At the r2SCAN ΔSCF on r2SCAN+rVV10 geometries level, a surface Ru atom (bonded to H, 6 Al and 4 Ru, and to C of the adsorbate; 0.1 Å above the adsorbate-free surface's top heavy atom) beside reacted SiMe3(OMe) (split into C3H9OSi (on Al and Ru) and CH3 (on Al and Ru)) on bare RuAl(110) (coverage 1.00 per nm²) (remark: its lab check passed, but had no case like this; its calibration, in a metal, may not carry over; other products may be lower) shows a Ru 3d5/2 BE (vs. EF, one-point calibration to experiment) of 278.77 eV.

According to PBEsol ΔSCF on r2SCAN+rVV10 geometries, a surface Ru atom (bonded to 9 Ru, and to C and Al of the adsorbate; 1.1 Å below the adsorbate-free surface's top heavy atom) beside intact adsorbed AlMe3 on 0.25 ML O(hcp)/Ru(0001)-(2×2) (adsorption density 0.99 nm⁻²) (remark: its lab check passed, but had no case like this; partly dissociated, with a bond stretched by over 18%; at best metastable, as a reacted form is lower) has a Ru 3d5/2 BE (vs. EF, one-point calibration to experiment) of 279.66 eV and a Ru 3d5/2 chemical shift referenced to the substrate's own Ru 3d5/2 line of -0.33 eV.